Computed values

crystal; symmetry; method; formation energy [eV/atom]
RuIrSb2; P21/c; r²SCAN; -0.22
CaPd3Tl2; P6mm, No. 183; r²SCAN; -0.47